When TiNbAu (P4/nmm, #129) is calculated with HSE06 hybrid DFT, the density of states N(E) averaged over approximately E$_F$ ± 0.2 eV is 0.695 states/eV per atom.
We ran LAK on La$_3$AlO (P4/mmm, #123) and found that its density of states N(E) averaged over approximately E$_F$ ± 0.2 eV is 0.908 states/eV per atom.
We ran rSCAN on MoCu$_2$ (I4/mmm, #139) (lattice fixed to that of NbCu$_2$) and found that its density of states N(E) averaged over approximately E$_F$ ± 0.2 eV is 0.650 states/eV per atom and its average v$_F$ is 5.027 10⁵ m/s.
We ran r2SCAN meta-GGA on BaIr$_2$Cu (R3m, #160) (-1.2% biaxial strain parallel to (0001)) and found that its density of states N(E) averaged over approximately E$_F$ ± 0.2 eV is 0.985 states/eV per atom, its average v$_F$ is 2.619 10⁵ m/s, its E$_{strained}$ − E$_{unstrained}$ is 7.771 meV per atom and its mean in-plane stress σ$_∥$ (positive = tensile) is -4.680 GPa.
When NiAlGe (F-43m) (at 12 GPa) is calculated with N12, the density of states N(E) averaged over approximately E$_F$ ± 0.2 eV is 0.301 states/eV per atom and the average v$_F$ is 9.794 10⁵ m/s.
When Hf$_3$LiAl$_2$ (P4/mmm, #123) is calculated with DFT-LDA, the density of states N(E) averaged over approximately E$_F$ ± 0.2 eV is 0.732 states/eV per atom.
When HfIrCu (Cmcm, #63) (-1.6% biaxial strain parallel to (010)) is calculated with DFT (PBEsol), the density of states N(E) averaged over approximately E$_F$ ± 0.2 eV is 0.548 states/eV per atom, the E$_{strained}$ − E$_{unstrained}$ is 7.726 meV per atom and the mean in-plane stress σ$_∥$ (positive = tensile) is -5.015 GPa.
We ran HSE06 hybrid DFT on VFeB$_2$ (Amm2, #38) (P = 10 GPa) and found that its density of states N(E) averaged over approximately E$_F$ ± 0.2 eV is 0.232 states/eV per atom, its spin polarisation of the electronic states near the Fermi level is 10.37 % and its maximum site-projected spin moment is 2.725 μB.
When InAl$_5$ (P4/mmm, #123) is calculated with N12, the density of states N(E) averaged over approximately E$_F$ ± 0.2 eV is 0.440 states/eV per atom, the intraband plasma frequency ω$_p$ (isotropic average) is 11.26 eV, the ħω_p,ab is 11.47 eV, the Drude plasma frequency for light polarized along c is 10.84 eV, the directionally averaged resistivity–mean free path product is 5.661 10⁻¹⁶ Ω m² and the ab-plane ρ × λ is 5.464 10⁻¹⁶ Ω m².
We ran HISS on VRu2Si (Fm-3m) (at 7.5 GPa) (remark: not the ground state) and found that its density of states N(E) averaged over approximately E$_F$ ± 0.2 eV is 0.404 states/eV per atom, its spin polarisation of the electronic states near the Fermi level is 97.54 % and its maximum site-projected spin moment is 1.181 μB.
When LaCu$_4$Pd (F$\bar{4}$3m, #216) (lattice fixed to that of LaPt$_4$Pd) is calculated with vdW-DF2, the density of states N(E) averaged over approximately E$_F$ ± 0.2 eV is 0.748 states/eV per atom.
When Ti$_3$Ge (Pm$\bar{3}$n, #223) (lattice fixed to that of Ti$_3$Sn) is calculated with PBEsol+SOC, the density of states N(E) averaged over approximately E$_F$ ± 0.2 eV is 1.733 states/eV per atom and the maximum site-projected spin moment is 0.000 μB.